Simulation summary

Q: What does r2SCAN give for orthorhombic InNi$_{4}$Pd$_{2}$Sn [Amm2]?
A: The density of states within about 0.4 eV of the Fermi level is 0.976 states/eV per atom.

Task: estimate the PBEsol result for CuAu-I-type MnNi.
Answer: density of states within about 0.4 eV of the Fermi level 0.795 states/eV per atom, spin polarisation near the Fermi level -43.05 %, largest spin moment on one atom 3.419 μB, magnetocrystalline anisotropy (positive for an easy axis) -0.003 meV/atom, magnetocrystalline anisotropy per volume (positive for an easy axis) -0.038 MJ/m³ and orbital moment of the most magnetic element 0.011 μB

Task: estimate the HSE12s result for monoclinic ordered Hf$_{1.5}$Zr$_{1.5}$AlC [Cm].
Answer: density of states within about 0.4 eV of the Fermi level 0.472 states/eV per atom

Q: What does PBEsol give for rhombohedral Al$_{2}$Co$_{3}$Mo$_{3}$ [R32]?
A: The density of states within about 0.4 eV of the Fermi level is 0.883 states/eV per atom.

Task: estimate the TM result for fluorite-type PtSn$_{2}$.
Answer: density of states within about 0.4 eV of the Fermi level 0.376 states/eV per atom

Task: estimate the HSE06 result for monoclinic Ir$_{3}$Ni$_{5}$Si$_{8}$ [Cm].
Answer: density of states within about 0.4 eV of the Fermi level 0.143 states/eV per atom

Q: What does HSE06 give for a neutral Ta-on-Ru antisite in Ta2Ru [Cmcm] (36-atom cell)?
A: The density of states within about 0.4 eV of the Fermi level is 0.409 states/eV per atom.

Q: What does vdW-DF give for the B$_{C}$ defect in hexagonal CCr$_{2}$N$_{3}$W$_{2}$ [P$\bar{6}$m2] (sublattice concentration 1/4)?
A: The density of states within about 0.4 eV of the Fermi level is 0.547 states/eV per atom.

Task: estimate the r2SCAN result for the Ag$_{Au}$ defect (next to 2 Au, 2 In and 3 Sn) in orthorhombic Au$_{4}$InSn$_{2}$ [Pbam] (sublattice concentration 1/16) (remark: doubtful).
Answer: density of states within about 0.4 eV of the Fermi level 0.295 states/eV per atom

Q: What does r2SCAN give for MnPt12In3 [P4/mmm]?
A: The density of states within about 0.4 eV of the Fermi level is 0.667 states/eV per atom, the spin polarisation near the Fermi level is 8.46 % and the largest spin moment on one atom is 4.139 μB.

Task: estimate the r²SCAN+SOC result for trigonal In$_{7}$Sn$_{2}$ [P$\bar{3}$1m] (remark: doubtful).
Answer: density of states within about 0.4 eV of the Fermi level 0.454 states/eV per atom

Task: estimate the r2SCAN result for the neutral Te$_{Sn}$ defect (next to 6 Se) in rhombohedral AgSe$_{3}$Sn$_{2}$Te [R$\bar{3}$m] (28-atom supercell).
Answer: density of states within about 0.4 eV of the Fermi level 0.388 states/eV per atom

Task: estimate the r2SCAN result for rhombohedral Au$_{2}$CuZn$_{4}$ [R$\bar{3}$m] (remark: doubtful).
Answer: density of states within about 0.4 eV of the Fermi level 0.244 states/eV per atom

Q: What does optB88-vdW give for the N$_{C}$ defect (site 2 of 2) in Al$_{2}$C$_{3}$Ti$_{5}$ MAX phase (doped with 16.7% nitrogen)?
A: The density of states within about 0.4 eV of the Fermi level is 0.377 states/eV per atom.

Task: estimate the PBEsol result for the neutral V$_{Ta}$ defect (site 2 of 7) in orthorhombic Ta$_{13}$W$_{3}$ [Amm2] (32-atom supercell).
Answer: density of states within about 0.4 eV of the Fermi level 1.076 states/eV per atom

Q: What does PBEsol give for the Pd$_{Au}$ defect in orthorhombic AuCu [Pmma] (sublattice concentration 1/16)?
A: The density of states within about 0.4 eV of the Fermi level is 0.284 states/eV per atom.

Task: estimate the PBEsol result for hexagonal Mo$_{3}$Ta$_{4}$ [P6/mmm].
Answer: density of states within about 0.4 eV of the Fermi level 0.830 states/eV per atom

Q: What does r2SCAN give for vanadium at the Mn position in tetragonal ordered Zr$_{0.5}$Ti$_{1.5}$Mn [P4/mmm] (sublattice concentration 1/8)?
A: The density of states within about 0.4 eV of the Fermi level is 0.996 states/eV per atom, the spin polarisation near the Fermi level is -28.85 %, the net spin moment of the cell is 5.247 μB and the largest spin moment on one atom is 2.866 μB.

Q: What does HSE06 give for L12 Ni$_{3}$V?
A: The density of states within about 0.4 eV of the Fermi level is 0.536 states/eV per atom, the spin polarisation near the Fermi level is 83.87 % and the largest spin moment on one atom is 1.514 μB.

Q: What does HISS give for cubic Ga$_{2}$NV$_{3}$ [P4$_{1}$32]?
A: The density of states within about 0.4 eV of the Fermi level is 0.348 states/eV per atom.

Task: estimate the mBEEF result for the neutral Si$_{Ge}$ defect in monoclinic ordered CoNiGe$_{0.5}$Si$_{1.5}$ [Pm] (32-atom supercell).
Answer: density of states within about 0.4 eV of the Fermi level 0.298 states/eV per atom

Q: What does HSE06 give for a neutral Cu-on-Si antisite (3-fold site) in CaLa2Cu4Si4 [Immm] (33-atom cell)?
A: The density of states within about 0.4 eV of the Fermi level is 0.342 states/eV per atom.

Q: What does PBEsol give for HfZr4TiN6 [Pm]?
A: The density of states within about 0.4 eV of the Fermi level is 0.341 states/eV per atom.

Q: What does WC give for orthorhombic Pd$_{6}$TiY [Pmm2]?
A: The density of states within about 0.4 eV of the Fermi level is 0.503 states/eV per atom.